{"formula": "ordered Mg₂.₅Zn₀.₅Ga", "sg": "I4/mcm, No. 140", "case": "(321) surface", "xc": "r2SCAN meta-GGA", "work function [eV]": 3.84}
{"formula": "ErMg2Hg3", "sg": "P-3m1", "case": "(10-13) surface", "xc": "DFT-LDA", "work function [eV]": 4.01}
{"formula": "RbNb₃Se₃", "sg": "P2₁/m, No. 11", "case": "(10-2) surface", "xc": "r2SCAN meta-GGA", "work function [eV]": 3.74}
{"formula": "Li₄CuZnGe₂", "sg": "P-4m2, No. 115", "case": "(112) surface", "xc": "r2SCAN+rVV10", "work function [eV]": 3.34}
{"formula": "ErWB₄", "sg": "Pbam, No. 55", "case": "(100) surface", "xc": "r2SCAN meta-GGA", "work function [eV]": 4.44}
{"formula": "TaTe₅", "sg": "Cmcm, No. 63", "case": "(041) surface", "xc": "r2SCAN+rVV10", "work function [eV]": 4.39}
{"formula": "LiNi2Si", "sg": "Fm-3m", "case": "(110) surface, no spin", "xc": "r2SCAN meta-GGA", "work function [eV]": 4.03}
{"formula": "Co₈Pt", "sg": "I4/mmm, No. 139", "case": "(100) surface", "xc": "r2SCAN meta-GGA", "work function [eV]": 4.35}